HSE06 predicts that Tl2CaO2 (space group R-3m) has a magnetization M of 0.00 μB per atom.
r2SCAN predicts that Cs2Ca2W3O12 (space group P213) has a magnetization M of 0.00 μB per atom.